First-principles data

- clean (111)-oriented platinum surface, one impact of a neutral 4 eV Xe atom, 45° off normal, 0 K slab, initial line of flight 0.44 and 1.89 Å from two outermost-layer Pt atoms: r2SCAN molecular dynamics (remark: not checked against measurements; one trajectory, not a mean) kinetic energy of the reflected Xe 2.48 eV, share of its energy that the reflected Xe keeps 61.9 %, exit angle of the reflected Xe (from the normal) 52 degrees, scattering angle of the reflected Xe (from its incident direction) 83 degrees